First-principles data

crystal & case & method & remark & result \\
\hline
α-quartz SiO$_2$(0001), first with 9.7 F per nm², then with 2.8 HF per nm² adsorbed on top & 1.44 nm² surface cell & HSE06//r2SCAN+rVV10 & a rebuilt layer, which a real surface needn't reach & shift of the vacuum level from the unmodified surface (against the potential deep in the slab) 0.01 eV \\
monoclinic hafnium oxide & vacancy on the oxygen sublattice paired with a vacancy on the hafnium sublattice (VO–VHf), O site with Hf coordination number 3 and average bond distance 2.08 Å, supercell moment 1 μB for charge +1, 0 μB for charge 0 & HISS & the host also self-traps holes; such barriers missed their lab check, and real ones can be far lower & Marcus capture barrier (hole capture at charge 0) 0.01 eV \\